At the r2SCAN with spin–orbit coupling level, C₆H₂₀BGaO (P1̄) shows a spin-splitting energy ΔE (VB) of 0.00 meV, a coefficient α of the SOC-induced valence-band spin splitting of 0.00 eV Å, a conduction-electron spin splitting of 0.00 meV and a conduction band spin splitting parameter αc of 0.00 eV Å.
At the DFT-r2SCAN level, NbSi (P2₁2₁2₁) shows a CIE L* of 77, an a* value of 1, a CIE 1976 b* coordinate of 3 and a CIE 1976 a,b chroma of 3.